First-principles data

ScMgTiB6 [P6/mmm]
functional: r2SCAN
formation energy from the elements: -0.7 eV/atom